- PdNi4 (I4/m): EAM (force field) bulk modulus K 164 GPa